First-principles data

[MACE-MPA-0 (machine-learned potential)] InAsO4 (Cmcm), neutral As vacancy, 36-atom cell, from the pure elements: formation energy E_f = 7.67 eV